Compound  Symmetry  System  Method  Remark  Result
Si-N bond breaking by H2O in the water-solvated Si(NH2)3-N(CH3)SiH3 cluster model of SiCN  -  associative reaction in pure water with 3 more waters included explicitly  r2SCAN-D4/SMD//B3LYP-D4  this method missed its lab check; the change with temperature is unreliable; probably overstates the barrier, as another protonated group would leave first; ωB97M-V's Si-N barriers are far below those from measured etch rates  decadic logarithm of the Eyring–Polanyi rate per bond in s⁻¹ at 80 °C in neat water -1.5; decadic logarithm of the Eyring–Polanyi rate per bond in s⁻¹ at 160 °C in neat water 0.8
beta-Si3N4  P63/m  Au on Si's site, charge 0, spin 1/2, about C1 symmetry, nucleus: Si with 4 N at 1.69 to 1.74 Å, 1.69 Å from the atom with the most spin, the higher in isotropic coupling's size of 2 such  DD-PBE0 on HSE06 geometries  the ground state is unsure  Voronoi spin population of the atom 0.006 electrons
initially clean Si(100)-p(2×2) (asymmetric dimers) with 0.8 HBr/nm² added  -  recoil ejection of Br from the surface, 1.18 nm² slab at 0 K, outermost Br launched along the outward normal, 1 bond to substrate Si  r2SCAN molecular dynamics  not checked against measurements  estimated final outward KE of ejected Br following a recoil of 4.988 eV 0.24 eV; estimated final outward KE of ejected Br following a recoil of 5.39 eV 0.71 eV
the I2 stacking fault on (0001) in a random wurtzite Ga0.917B0.083N alloy  -  without segregation  HSE06 on r2SCAN geometries  the same calculation in r2SCAN missed its lab check; one plane may not have kept its fault  fault energy 51.9 mJ/m²
amorphous InGaZn4O7 capped with amorphous Al2O3  -  Ga atom (bonded to 4 O at 1.83 to 1.88 Å; 3.0 Å into the amorphous InGaZn4O7 from the interface) in a stack  HSE  one small model of the interface  Ga IAO charge (ground state) 1.00 e
ferroelectric t-BaTiO3(001) (P4mm) between (001)-oriented aluminum plates with no voltage across them  -  16 cation planes thick, ending in TiO2 below and BaO above, fcc Al strained to fit the film, abrupt single-domain model, polarized away from the top interface, planes counted from the interface that the polarization points away from  r2SCAN+rVV10  not checked against measurements; an electrode reconstructed  layer-resolved density of states at EF for cation layer 7 0.0045 per eV per cation; layer-resolved density of states at EF for cation layer 8 0.37 per eV per cation; layer-resolved density of states at EF for cation layer 9 0.0056 per eV per cation; layer-resolved density of states at EF for cation layer 10 0.50 per eV per cation; layer-resolved density of states at EF for cation layer 11 0.0078 per eV per cation; layer-resolved density of states at EF for cation layer 12 0.70 per eV per cation
H/4H-SiC(0001) at a coverage of one H on every surface Si site  -  etch step (*C)3SiH + NF2(g) → (*C)3Si• + NHF2(g) (NF2• taking H), 0.98 nm² supercell  transition-state theory on HSE06-D3(BJ)//r2SCAN+rVV10 with a ωB97M-V cluster correction  r2SCAN+rVV10 missed its lab check on barriers; on the hexagonally stacked one of this polytype's two terraces; semilocal DFT tends to lower or remove radicals' barriers; the products lie above the transition state  log₁₀ of the barrier-crossing rate (s⁻¹ per free site) from the gas phase at 25 °C and 1 Torr -12.4; log₁₀ of the barrier-crossing rate (s⁻¹ per free site) from the gas phase at 250 °C and 1 Torr -5.9; log₁₀ of the barrier-crossing rate (s⁻¹ per free site) from the gas phase at 600 °C and 1 Torr -2.3; log10 of the rate constant in s⁻¹ for reaction from the adsorbed state at 25 °C -3.8
amorphous InGaZnO4  -  O atom (neighbours Ga at 1.91 Å (which has 5 O), Zn at 2.01 Å (5 O), In at 2.08 Å (4 O); 2.61 Å from the defect) at an O vacancy (charge 0; the missing O was bonded to 2 In, 1 Ga and 1 Zn; nearest metals In at 1.8 Å, Zn at 1.9 Å, Ga at 2.2 Å, In at 2.7 Å and Zn at 3.2 Å)  HSE06 ΔSCF on r2SCAN geometries  not checked against measurements; a learned potential made the glass  O 1s BE shift vs. mean O BE of the defect-free film -0.38 eV
Y3In5  #63  r²SCAN geometry, b < a < c setting  HSE06 + Boltzmann transport with a constant mean free path  the same calculation in r2SCAN missed its lab check; the mean Hall coefficient's sign depends on the scattering that is assumed  ordinary RH at 295 K (H ∥ a, low-field limit, negative if electron-like) 1.77 ×10⁻¹⁰ m³/C; ordinary Hall coefficient for B ∥ b and ωcτ ≪ 1 at 295 K (RH < 0 for electrons) -1.34 ×10⁻¹⁰ m³/C; 295 K low-field ordinary Hall coefficient (B along c, electrons negative, holes positive) 0.344 ×10⁻¹⁰ m³/C; orientation-averaged normal Hall coefficient at 295 K (low field, negative for n-type conduction) 0.257 ×10⁻¹⁰ m³/C
Hf0.5Zr0.5O2:Ca (Pca2₁, 3.12% cation-site substitution, 1.56% of O sites vacant for charge balance)  -  zero pressure, single Zr16Hf15CaO63 SQS realization, uniform (no nucleation or domain walls) switching via Pbcm with through-plane O displacement past the cations  r²SCAN  not checked against measurements  energy barrier to polarisation reversal, ΔEb 161.6 meV per formula unit; ΔE(reversed − initial), same dopant site occupancy 0.8 meV per formula unit; switched charge density along c divided by two (Ps) 67.1 μC cm⁻²
wurtzite AlN with Y on 16.7% of the cation sites  -  (0001) film at +2% biaxial strain, one quasi-random Al40Y8N48 cell, uniform polarization reversal through the layered hexagonal structure  HSE06 on r2SCAN+rVV10 geometries  -  calculated Eg (at the transition state) 3.2 eV
InGaZnO4 (R3m) with Be on 25% of the Zn sites (3.1×10²¹ cm⁻³)  -  crystal with Ga and Zn in separate layers, periodic array of neutral dopants, at the undoped r2SCAN lattice, no spin-orbit coupling  LAK on r2SCAN geometries  not checked against measurements  VBM shift upon doping, with host-core alignment -0.163 eV; Bloch spectral weight of the VB edge 69 %; beryllium character of the valence band edge 0.2 %; EC(doped) − EC(undoped) with the host cores aligned 0.047 eV; remaining spectral weight at the bottom of the conduction band 99 %; beryllium character of the conduction band edge 1.3 %
Rh at an W site in a-Ni55W45  -  average over sites  RPBE on r2SCAN geometries  not checked against measurements; a learned potential made the glass; only 1 site gave a value  substitutional formation energy referenced to bulk Rh and bulk W -0.07 eV
wurtzite Al0.75Sc0.25N:O with 6.25% anion-site substitution and 2.08% of cation sites vacant for charge compensation  -  (0001) layer biaxially strained by +3%, one quasi-random Al35Sc12N45O3 structure, one polar domain  DFT-LDA  the same calculation in r2SCAN+rVV10 missed its lab check  piezoelectric charge constant d33,f of a clamped film, perpendicular to the film plane 22.32 pm/V
the gas-phase dissociation GaH(NH3) → Ga(NH3) + H  -  -  CCSD(T)//ωB97X-D3(BJ)  not checked against measurements  ΔE_diss(0 K) 2.85 eV
gas-phase reaction cyclo[C(CH2CH3)CH2CH2CHCHCH] → cyclo[C(CH2CH3)CH2CHCHCHCH] + H  -  -  a collision-limit estimate on r2SCAN-D4//PBE0-D3(BJ) with Lindemann falloff  not checked against measurements  lg(k_upper / s⁻¹) at 300 °C, 100 Pa of N2 -9.4
unsupported (110) nanosheet comprising 6 cationic layers of t-ZrO2 (P42/nmc)  -  reference cell for hkl: 3.6 × 3.6 × 5.2 Å, adsorbate loading per face: 4 H2O per 26 Å²  one-shot HSE06 on r2SCAN+rVV10 orbitals and geometries  not checked against measurements; some molecules are loosely bound and turn easily; sensitive to the arrangement of H; the k-mesh can miss a band edge  ionisation energy I (mean of top and bottom faces) 7.33 eV; electron affinity referenced to the mean vacuum level of the two surfaces 1.44 eV; calculated Eg (counting any surface states) 5.9 eV
CN adsorbate layer on Si-terminated IrSi(011), indexed with b < a < c  -  1.57 nm² surface supercell  optB88-vdW//rev-vdW-DF2  not checked against measurements; the surface itself rearranges; lies above a mixture of thinner and denser layers in rev-vdW-DF2  E_f/adsorbate (mean) at 8.9 per nm², gas references CH4, NH3 and H2 2.54 eV
gaseous SnH3(NiPr2)⁻  -  doublet, anion of: (diisopropylamido)trihydridotin  ωB97X-D3(BJ)  the ion is at best metastable  Sn partial atomic charge (Hirshfeld) 0.04 e; lowest Hirshfeld charge on a terminal H atom bonded to the central Sn -0.21 e; maximum Hirshfeld charge q of an individual terminal H on the central Sn atom -0.15 e; Hirshfeld charge on the diisopropylamido ligand -0.53 e; Hirshfeld spin population on the Sn atom 0.48; lowest Hirshfeld spin on a single terminal H at the Sn centre 0.00
InMe3 adsorbed on chlorinated monoclinic HfO2(-111), with 2.3 terminal Cl and 6.9 bridging Cl per nm²  -  adsorbed as the whole molecule, 0.76 per square nanometre  r2SCAN+rVV10  not checked against measurements; at best metastable, as a reacted form is lower in r2SCAN+rVV10  E_slab+ads − E_slab − E_ads,free -0.58 eV
amorphous Si2N2O with surface coverages of 1.7 nm⁻² for NH2, 3.4 nm⁻² for OH and 3.4 nm⁻² for NH  -  tricarbonyl(trimethylenemethane)ruthenium adsorbed on a full inhibitor layer of (dimethylamino)trimethylsilane (bound by SiMe3(NMe2) + H* → SiC3H9* + C2H7N; 2.5 per nm²), less one molecule per cell,, lateral cell area 1.18 nm², under 10 Pa of gas  transition-state theory on optB88-vdW//r2SCAN+rVV10  not checked against measurements; one patch of a glass that a learned potential made; the slab has a lower form; with estimated vibrations  log10 of the equilibrium fractional coverage of the molecular (non-dissociated) precursor state at 250 °C, ignoring its reactions -6.9
polar orthorhombic HfO2 (space group Pca2_1) with 3.12% of the cations replaced by Y and 1.56% of the anions replaced by F  -  unstressed, a single quasi-random Hf31YO63F supercell, uniform P reversal in which polar and spacer layers trade places  DFT-LDA  not checked against measurements; another path to the same state is lower  energy barrier to polarisation reversal, ΔEb 137.7 meV per formula unit
CH3NC(CH3)NCH_ads on iridium (111)  -  -  rev-vdW-DF2  this method missed its lab check  formation energy referenced to gas-phase CH4, NH3 and H2 3.44 eV
Pb2ZrTiO6 (PZT 50/50)  #160  Ge substituting for Zr  DD-RSH-CAM  this charge state isn't settled  dNN(Ge–O) at q = -2 1.88 Å; distance of the Ge atom from the lattice site, charge -2 0.37 Å